Simulation summary

Within DFT-LDA, Al4Sc4InYN10 in #2 (remark: doubtful: it includes the strain energy of another functional's geometry) is found to have an excess enthalpy over a mechanical mixture of C2/m YSc2Al2N5 and C2/m InSc2Al2N5 of -1.513 meV per atom.